| formula | space group | system | method | surface energy γ [J m⁻²] |
|---|---|---|---|---|
| HfMoSb4(010) surface | No. 8 | 7.2 Å thick film | DFT-PBEsol | 1.3 |